DFT results

Cr4MoNb (space group F-43m, no. 216), neutral Mo-on-Cr antisite defect (MoCr), supercell size: 24 atoms by MVS -> mean density of states in a window of roughly ±0.4 eV centred on E_F 1.240 states/eV per atom
alpha-dititanium trioxide, Au at the Ti position (AuTi), 6.25% Au doping by HSE06 -> mean density of states in a window of roughly ±0.4 eV centred on E_F 0.165 states/eV per atom